compound, system, theory, remark, result
"p(2×1)-O/Mo(110) (0.5 ML, threefold hollow)", "O atom (in C2H5O; bonded to C, and to 3 Mo of the surface) of reacted Si(OEt)4 (split into C6H15O3Si (on Mo and O) and C2H5O (on Mo)), adsorbed at an areal density of 0.89/nm²", r2SCAN+rVV10, other products may be lower, d_O-C 1.45 Å; shortest adsorbate–surface O–Mo distance 2.11 Å; maximum bond length r_max(O–Mo_surf) 2.22 Å; Δz above the uppermost heavy atom of the adsorbate-free surface 0.2 Å
TMS-functionalized α-cristobalite SiO2(101) with 2.4 O-TMS and 2.4 OH per nm², "O atom (in C5H8O2; bonded to C, and to Si of the surface; accepting an H bond from O) of reacted acetylacetone (enol) (turned into C6H11O2 (with CH3 from the slab, on Si)), adsorbed at an areal density of 0.61/nm²", r2SCAN+rVV10, one of several forms of this termination; other products may be lower, d_O-C 1.45 Å; oxygen–silicon bond distance to the surface 1.64 Å; H···acceptor distance of the hydrogen bond accepted from O 1.80 Å; Δz above the uppermost heavy atom of the adsorbate-free surface -1.2 Å
uncovered (110) face of tungsten, "O atom (bonded to C and Hf, and to W of the surface; one of 3 alike) of intact adsorbed Hf(OMe)4, adsorbed at an areal density of 0.88/nm²", r2SCAN+rVV10, -, d_O-C 1.42 Å; d_O-Hf 2.13 Å; oxygen–tungsten bond distance to the surface 2.09 Å; Δz above the uppermost heavy atom of the adsorbate-free surface 2.3 Å
"hydroxylated monoclinic HfO2(-111), with 2.3 terminal OH, 2.3 bridging OH and 2.3 H2O per nm²", "O atom (in CHO2; bonded to C; accepting 3 H bonds from O) of reacted HCOOH (split into CHO2 (on Hf) and H (on O)), coverage 0.76 per nm²", r2SCAN+rVV10, other products may be lower, d_O-C 1.25 Å; shortest H-bond length H···A (accepted from O) 1.64 Å; Δz above the uppermost heavy atom of the adsorbate-free surface 1.1 Å
hydroxylated (0001) surface of α-Al2O3 with a bridging OH density of 15.3 nm⁻², "O atom (in C2F3O2; bonded to C; accepting an H bond from O) of the adsorbed product of the step OH* + CF3COOH → O2CCF3* + H2O, adsorbed at an areal density of 0.73/nm²", r2SCAN+rVV10, the product may have lower forms, d_O-C 1.22 Å; H···acceptor distance of the hydrogen bond accepted from O 1.68 Å; Δz above the uppermost heavy atom of the adsorbate-free surface 2.1 Å
clean (110)-oriented RuAl surface, "O atom (in C2CoNO3; bonded to C, and to Ru of the surface) of reacted Co(CO)3(NO) (split into C2CoNO3 (on Al and Ru) and CO (on Ru)), adsorbed at an areal density of 1.00/nm²", r2SCAN+rVV10, other products may be lower, d_O-C 1.22 Å; oxygen–ruthenium bond distance to the surface 2.30 Å; Δz above the uppermost heavy atom of the adsorbate-free surface 2.2 Å
H-covered Si(100)-p(2×1) with all dimers doubly occupied (one H per dimer Si), "O atom (in CH3O; bonded to C, and to Si of the surface) of reacted HCHO (turned into CH3O (with H from the slab, on Si)), adsorbed at an areal density of 0.85/nm²", r2SCAN+rVV10, other products may be lower, d_O-C 1.42 Å; oxygen–silicon bond distance to the surface 1.65 Å; Δz above the uppermost heavy atom of the adsorbate-free surface 1.6 Å
Ir(111)-(2×2) with 0.25 ML of O in fcc sites, "O atom (bonded to C, and to Ir of the surface) of intact adsorbed acetic acid, adsorbed at an areal density of 0.98/nm²", r2SCAN+rVV10, "at best metastable, as a reacted form is lower", d_O-C 1.24 Å; oxygen–iridium bond distance to the surface 2.12 Å; Δz above the uppermost heavy atom of the adsorbate-free surface 0.9 Å